- Y2RhZn [P21/m]: r²SCAN absorption cross section per unit volume of a small sphere in water from 400 to 700 nm 20 μm²/μm³, absorption cross section per unit volume of a small sphere in water from 700 to 1350 nm 6.0 μm²/μm³
- Y3Ni7Zn2 [R-3m]: r²SCAN absorption cross section per unit volume of a small sphere in water from 400 to 700 nm 18 μm²/μm³, absorption cross section per unit volume of a small sphere in water from 700 to 1350 nm 4.1 μm²/μm³
- KMg4Mn6O15 [Im-3m]: r2SCAN+U absorption cross section per unit volume of a small sphere in water from 400 to 700 nm 5.3 μm²/μm³, absorption cross section per unit volume of a small sphere in water from 700 to 1350 nm 20 μm²/μm³
- IrInSb [F-43m]: r²SCAN absorption cross section per unit volume of a small sphere in water from 400 to 700 nm 21 μm²/μm³, absorption cross section per unit volume of a small sphere in water from 700 to 1350 nm 7.2 μm²/μm³
- Hf2Pd2Ga3 [C2/m]: r²SCAN absorption cross section per unit volume of a small sphere in water from 400 to 700 nm 13 μm²/μm³, absorption cross section per unit volume of a small sphere in water from 700 to 1350 nm 4.0 μm²/μm³
- V4Cr [R-3m]: r²SCAN absorption cross section per unit volume of a small sphere in water from 400 to 700 nm 9.9 μm²/μm³, absorption cross section per unit volume of a small sphere in water from 700 to 1350 nm 4.8 μm²/μm³
- YAu2In3 [Pmc21]: r²SCAN absorption cross section per unit volume of a small sphere in water from 400 to 700 nm 12 μm²/μm³, absorption cross section per unit volume of a small sphere in water from 700 to 1350 nm 3.0 μm²/μm³
- BaAg2In4 [Cmmm]: r²SCAN absorption cross section per unit volume of a small sphere in water from 400 to 700 nm 11 μm²/μm³, absorption cross section per unit volume of a small sphere in water from 700 to 1350 nm 3.0 μm²/μm³
- Nb4B3C2 [Cmcm]: r²SCAN absorption cross section per unit volume of a small sphere in water from 400 to 700 nm 12 μm²/μm³, absorption cross section per unit volume of a small sphere in water from 700 to 1350 nm 4.0 μm²/μm³
- Ca2Pt4Sn3 [Cmce]: r²SCAN absorption cross section per unit volume of a small sphere in water from 400 to 700 nm 24 μm²/μm³, absorption cross section per unit volume of a small sphere in water from 700 to 1350 nm 5.2 μm²/μm³
- MgRhPtSn [I-4m2]: r²SCAN absorption cross section per unit volume of a small sphere in water from 400 to 700 nm 17 μm²/μm³, absorption cross section per unit volume of a small sphere in water from 700 to 1350 nm 6.6 μm²/μm³
- Ca4Au5In [P4/mmm]: r²SCAN absorption cross section per unit volume of a small sphere in water from 400 to 700 nm 31 μm²/μm³, absorption cross section per unit volume of a small sphere in water from 700 to 1350 nm 4.3 μm²/μm³